Nb₇B₆C₃ [Cmmm] by PBEsol, quasi-harmonic to first order => average linear thermal expansion coefficient from 300 to 1000 K calculated with PBEsol 6.7 ×10⁻⁶ K⁻¹, PBEsol coefficient of linear thermal expansion (CLTE) at room temperature, averaged over the three axes 5.3 ×10⁻⁶ K⁻¹, Grüneisen γ (PBEsol, 300 K) 1.67, isochoric thermal pressure coefficient at room temperature calculated with the PBEsol functional 4.64 MPa/K
L12 NbRh₃ by PBEsol, quasi-harmonic to first order => average linear thermal expansion coefficient from 300 to 1000 K calculated with PBEsol 8.0 ×10⁻⁶ K⁻¹, PBEsol coefficient of linear thermal expansion (CLTE) at room temperature, averaged over the three axes 7.5 ×10⁻⁶ K⁻¹, Grüneisen γ (PBEsol, 300 K) 2.26
hexagonal zirconium monophosphide by PBEsol, quasi-harmonic to first order => average linear thermal expansion coefficient from 300 to 1000 K calculated with PBEsol 7.8 ×10⁻⁶ K⁻¹, PBEsol coefficient of linear thermal expansion (CLTE) at room temperature, averaged over the three axes 7.0 ×10⁻⁶ K⁻¹, Grüneisen γ (PBEsol, 300 K) 1.50
Yb2Ag7 [Cmcm] by PBEsol, quasi-harmonic to first order => average linear thermal expansion coefficient from 300 to 1000 K calculated with PBEsol 17.5 ×10⁻⁶ K⁻¹, PBEsol coefficient of linear thermal expansion (CLTE) at room temperature, averaged over the three axes 17.2 ×10⁻⁶ K⁻¹, Grüneisen γ (PBEsol, 300 K) 2.03, isochoric thermal pressure coefficient at room temperature calculated with the PBEsol functional 4.32 MPa/K
La₃HfSb₅ [P6₃/mcm] by PBEsol, quasi-harmonic to first order => average linear thermal expansion coefficient from 300 to 1000 K calculated with PBEsol 12.6 ×10⁻⁶ K⁻¹, PBEsol coefficient of linear thermal expansion (CLTE) at room temperature, averaged over the three axes 12.4 ×10⁻⁶ K⁻¹, Grüneisen γ (PBEsol, 300 K) 1.70, isochoric thermal pressure coefficient at room temperature calculated with the PBEsol functional 2.53 MPa/K
Mg4Ir7As6 [Im-3m] by PBEsol, quasi-harmonic to first order => average linear thermal expansion coefficient from 300 to 1000 K calculated with PBEsol 11.0 ×10⁻⁶ K⁻¹, PBEsol coefficient of linear thermal expansion (CLTE) at room temperature, averaged over the three axes 10.4 ×10⁻⁶ K⁻¹, Grüneisen γ (PBEsol, 300 K) 2.13, isochoric thermal pressure coefficient at room temperature calculated with the PBEsol functional 5.35 MPa/K
Pr₄As₃ [I-43d] by PBEsol, quasi-harmonic to first order => average linear thermal expansion coefficient from 300 to 1000 K calculated with PBEsol 12.5 ×10⁻⁶ K⁻¹, PBEsol coefficient of linear thermal expansion (CLTE) at room temperature, averaged over the three axes 11.9 ×10⁻⁶ K⁻¹, Grüneisen γ (PBEsol, 300 K) 1.62, isochoric thermal pressure coefficient at room temperature calculated with the PBEsol functional 2.57 MPa/K
Ca₅Pd₆Ge₆ [Im-3m] by PBEsol, quasi-harmonic to first order => average linear thermal expansion coefficient from 300 to 1000 K calculated with PBEsol 14.1 ×10⁻⁶ K⁻¹, PBEsol coefficient of linear thermal expansion (CLTE) at room temperature, averaged over the three axes 13.6 ×10⁻⁶ K⁻¹, Grüneisen γ (PBEsol, 300 K) 1.57, isochoric thermal pressure coefficient at room temperature calculated with the PBEsol functional 3.22 MPa/K
PrNdSb₂ [R-3m] by PBEsol, quasi-harmonic to first order => average linear thermal expansion coefficient from 300 to 1000 K calculated with PBEsol 10.4 ×10⁻⁶ K⁻¹, PBEsol coefficient of linear thermal expansion (CLTE) at room temperature, averaged over the three axes 10.3 ×10⁻⁶ K⁻¹, Grüneisen γ (PBEsol, 300 K) 1.45, isochoric thermal pressure coefficient at room temperature calculated with the PBEsol functional 1.86 MPa/K
Ho₂CoGe₆ [Amm2] by PBEsol, quasi-harmonic to first order => average linear thermal expansion coefficient from 300 to 1000 K calculated with PBEsol 13.1 ×10⁻⁶ K⁻¹, PBEsol coefficient of linear thermal expansion (CLTE) at room temperature, averaged over the three axes 12.6 ×10⁻⁶ K⁻¹, Grüneisen γ (PBEsol, 300 K) 1.63, isochoric thermal pressure coefficient at room temperature calculated with the PBEsol functional 3.53 MPa/K
Y5NiPb3 [P63/mcm] by PBEsol, quasi-harmonic to first order => average linear thermal expansion coefficient from 300 to 1000 K calculated with PBEsol 12.1 ×10⁻⁶ K⁻¹, PBEsol coefficient of linear thermal expansion (CLTE) at room temperature, averaged over the three axes 11.9 ×10⁻⁶ K⁻¹, Grüneisen γ (PBEsol, 300 K) 1.42, isochoric thermal pressure coefficient at room temperature calculated with the PBEsol functional 2.24 MPa/K
ZrOsP [P-62m] by PBEsol, quasi-harmonic to first order => average linear thermal expansion coefficient from 300 to 1000 K calculated with PBEsol 9.6 ×10⁻⁶ K⁻¹, PBEsol coefficient of linear thermal expansion (CLTE) at room temperature, averaged over the three axes 9.1 ×10⁻⁶ K⁻¹, Grüneisen γ (PBEsol, 300 K) 2.64
LaRe2Si2 [Imma] by PBEsol, quasi-harmonic to first order => average linear thermal expansion coefficient from 300 to 1000 K calculated with PBEsol 6.6 ×10⁻⁶ K⁻¹, PBEsol coefficient of linear thermal expansion (CLTE) at room temperature, averaged over the three axes 6.1 ×10⁻⁶ K⁻¹, Grüneisen γ (PBEsol, 300 K) 1.29
DySb [Fm-3m] by PBEsol, quasi-harmonic to first order => average linear thermal expansion coefficient from 300 to 1000 K calculated with PBEsol 10.3 ×10⁻⁶ K⁻¹, PBEsol coefficient of linear thermal expansion (CLTE) at room temperature, averaged over the three axes 10.1 ×10⁻⁶ K⁻¹, Grüneisen γ (PBEsol, 300 K) 1.40, isochoric thermal pressure coefficient at room temperature calculated with the PBEsol functional 2.00 MPa/K